Simulation summary

compound & symmetry & system & theory & energy relative to the unstrained structure [meV atom⁻¹] & uniaxial stress (tension positive) [GPa] \\
\hline
SnGe2Te3 & P-3m1, #164 & +1.5% uniaxial strain along [11-20] & PBEsol & 1.411 & 1.098 \\
Ba2YTaF12 & C222 & -1% uniaxial strain along [010] & PET-OMat-S (machine-learned potential) & 0.186 & -0.382 \\